Computed values

Formula  System  Functional  Remark  Result
dissociation of adsorbed Ni(CO)2 into adsorbed Ni(CO) and CO on Ni/Si-terminated NiSi(010) (lattice parameters b < a < c)  -  rev-vdW-DF2  -  r(Ni···C) of the scissile bond in the transition structure 2.40 Å; magnitude of the imaginary vibrational wavenumber at the saddle point, slab kept rigid 50 1/cm; Q_ads^TS (Bader, net) -0.39 e; change in forward activation energy on including zero-point energy -0.01 eV
reaction Ni(CH2CHCH)* → Ni* + CH2CHCH* on Ni-terminated δ-Ni2Si(100) (axes b < a < c)  -  rev-vdW-DF2  the saddle has no imaginary mode on a rigid slab  r(Ni···C) of the scissile bond in the transition structure 2.71 Å; Q_ads^TS (Bader, net) -0.54 e; change in forward activation energy on including zero-point energy -0.02 eV
reaction Ni(CH3C(CH2)CH3)(tmeda)Cl* → Ni(tmeda)Cl* + CH3C(CH2)CH3* on Al/Ni-terminated NiAl(110)  tmeda: tetramethylethylenediamine  rev-vdW-DF2  further bonds break past the saddle  r(Ni···C) of the scissile bond in the transition structure 2.52 Å; magnitude of the imaginary vibrational wavenumber at the saddle point, slab kept rigid 53 1/cm; Q_ads^TS (Bader, net) 0.08 e; change in forward activation energy on including zero-point energy -0.03 eV